{"compound": "Cl2 adsorbed on monolayer WSe2 (freestanding)", "system": "coverage 0.66 per nm², intact", "method": "r²SCAN+rVV10", "shortest Cl(adsorbate)-Se(surface) bond length [angstrom]": 2.83, "largest Δr(Cl–Cl) upon adsorption [angstrom]": 0.063}